Computed values

crystal & symmetry & method & result \\
\hline
calcium plutonium zirconium nitride (Ca$_4$Pu$_3$ZrN$_8$) & R$\bar{3}$m, #166 & r2SCAN & asymmetry parameter of the electric field gradient at Zr 0.00 \\
Mn2AgAu9 & P4/mmm & r2SCAN & asymmetry parameter of the electric field gradient at Mn 0.42 \\